r2SCAN meta-GGA gives Mg2HfO4 (C2/m) a shear modulus of elasticity of 65 GPa and a Young's modulus of 169 GPa.